When CuFeZn₆ (space group P4/mmm) is calculated with DFT (r2SCAN), the log moment slope with log volume is 0.88 and the hydrostatic bulk modulus is 116 GPa.
We ran r²SCAN+U on LiO₄Ti₂ (space group P2/m) and found that its log moment slope with log volume is 1.02 and its hydrostatic bulk modulus is 129 GPa.
When Au₂FePd₈ (space group C2/m) is calculated with DFT (r2SCAN), the log moment slope with log volume is 0.15 and the hydrostatic bulk modulus is 177 GPa.
We ran DFT (r2SCAN) on FeRh₄Sc₃ (space group P4/mmm) and found that its log moment slope with log volume is 0.49 and its hydrostatic bulk modulus is 158 GPa.